Simulation summary

Sr3MoSe6 (C2/m, no. 12) was studied in PET-MAD-S 1.6 (machine-learned potential), where its volume equals 30 Å³/atom.